CuS (P42/mmc) (at 20 GPa) was studied in DFT-LDA, where its lowest optical phonon at the zone centre (negative if imaginary) equals 105.7 cm⁻¹.